Computed values

formula & case & method & remark & result \\
\hline
pristine Mo(110) & reaction C4H7O* → C3H7* + CO* at a full inhibitor layer of butanoic acid (bound by nPrCOOH → C4H7O* + O* + ½ H2; 3.9 per nm²), 1.54 nm² cell & rev-vdW-DF2//r2SCAN+rVV10 & r2SCAN+rVV10 missed its lab check on layers' densities and losses; the products may lie far above their lowest places & reaction energy with products adsorbed 1.34 eV \\
the aqueous cleavage of the Si-C bond of Si(OH)2F-CH2SiH3 (a cluster model of SiC or SiCO) by OH⁻ & 3 further explicit waters, etchant at 1 mol/L, associative path & r2SCAN-D4/SMD//B3LYP-D4 & this method missed its lab check & ΔG‡ at 25 °C (maximum rise in G from the reactants or any prior minimum) 114.1 kJ mol⁻¹; log10 of the per-bond transition state theory rate in s⁻¹ at 25 °C in 1 M etchant -7.2 \\